{"compound": "InBiSbTe", "space_group": "P-1", "method": "hybrid DFT (HSE06)", "remark": "doubtful: it includes the strain energy of another functional's geometry", "energy of mixing from InSb2Te and InBi2Te in the P-1 structure [meV/atom]": -6.324}